DFT results

MoSeTe (P6<sub>3</sub>mc, no. 186) was studied in LDA (VWN), where its calculated smallest direct gap equals 1.211 eV.
Within HSE06@PBE, ZnSnAsP (010) (Cc, no. 9) (t<sub>film</sub> = 8.1 Å) is found to have a calculated smallest direct gap of 1.589 eV.
CsKS (110) (F-43m, no. 216) (t<sub>film</sub> = 10.9 Å) was studied in RPBE, where its calculated smallest direct gap equals 1.966 eV.
Within GGA-PBE, the (001) surface plane of gray tin (tin) (10.0 Å thick hydrogen-passivated film) is found to have a calculated smallest direct gap of 0.453 eV. In the lab, bulk Sn (α (gray tin), Fd-3m) shows a band gap of 0.0 eV (zero-gap).